DFT results

[r²SCAN] NbBa₂N₃ [C2/c] (remark: without LO-TO splitting): ω_max(Γ) = 896 cm^-1
[r²SCAN+rVV10] GdTlSe₂ [R3̄m], at 600 K: frequency below which phonons contribute 50% of κL in 100 nm grains = 53 cm^-1, frequency below which phonons contribute 90% of κL in 100 nm grains = 144 cm^-1
[r²SCAN+rVV10] ordered Sc₂Te₂.₅S₀.₅ [C2/m], at 300 K: third-order force as a percentage of the second-order force for classical thermal displacements = 20, four-phonon share of heat-carrying phonon scattering in per cent = 7, off-diagonal contribution to lattice thermal conductivity in percent = 5
[r²SCAN with spin–orbit coupling] monoclinic NbPrO₄, hole carriers: 300 K Seebeck coefficient when doped to 1e+18 carriers per cubic centimeter = 674 uV/K, 300 K Seebeck coefficient when doped to 1e+19 carriers per cubic centimeter = 476 uV/K, 300 K Seebeck coefficient when doped to 1e+20 carriers per cubic centimeter = 283 uV/K, 300 K Seebeck coefficient when doped to 1e+21 carriers per cubic centimeter = 113 uV/K
[r²SCAN+rVV10] BiInS2 [R-3m]: square root of the per-axis mean-square displacement (MSD) of Bi at 0 K = 0.038 angstrom, square root of the per-axis mean-square displacement (MSD) of In at 0 K = 0.051 angstrom, square root of the per-axis mean-square displacement (MSD) of S at 0 K = 0.059 angstrom
[r²SCAN+rVV10] CoEr₆Br₁₀ [P1̄]: average second-order on-site IFC of Er atoms = 130 N/m, average second-order on-site IFC of Co atoms = 227 N/m, average second-order on-site IFC of Br atoms = 60 N/m
[r²SCAN with spin–orbit coupling] kieserite-type MgSeO4·H2O [C2/c], electrons: 600 K Seebeck coefficient when doped to 1e+18 carriers per cubic centimeter = -507 uV/K, 600 K Seebeck coefficient when doped to 1e+19 carriers per cubic centimeter = -311 uV/K, 600 K Seebeck coefficient when doped to 1e+20 carriers per cubic centimeter = -134 uV/K
[r²SCAN] ZrK₂F₆ [C2/c]: square root of the per-axis mean-square displacement (MSD) of K at 298 K = 0.127 angstrom, square root of the per-axis mean-square displacement (MSD) of Zr at 298 K = 0.085 angstrom, square root of the per-axis mean-square displacement (MSD) of F at 298 K = 0.128 angstrom
[r²SCAN] Mn₂CaPN [Cmcm], at 600 K: phononic part of the thermal conductivity for heat flow along the crystallographic a axis = 5.1 W m-1 K-1, κ_lat (b axis) = 4.7 W m-1 K-1, lattice thermal conductivity along [001] = 6.2 W m-1 K-1
[PBEsol with spin–orbit coupling] MoTaN [P4/nmm]: Drude plasma frequency in the a direction = 6.6 eV, plasma energy along the c axis = 2.2 eV
[HSE06] FeCaO₂Cl [C2/m]: electronic contribution to the dielectric constant = 3.60, RI = 1.90, linear birefringence = 0.175, reflectivity below the band gap = 0.096, electronic polarizability αe = 9.01 Å³ per formula unit
[HSE06 with spin–orbit coupling] TiCaN₂ [Pmmn]: undoped electrical conductivity over relaxation time along the a axis at 900 K = 0.00011 ×10¹⁸ per Ω m s, relaxation-time-normalized electrical conductivity of the undoped crystal parallel to the b axis at 900 K = 0.00010 ×10¹⁸ per Ω m s, relaxation-time-normalized electrical conductivity of the undoped crystal parallel to the c axis at 900 K = 9.4e-06 ×10¹⁸ per Ω m s